Computed values

Formula; Space group; Functional; Shear modulus [GPa]; Young's modulus (Y) [GPa]
orthorhombic CuGeAsSe; #31; r²SCAN; 35; 90
monoclinic ZrMoO5; #15; r²SCAN; 29; 69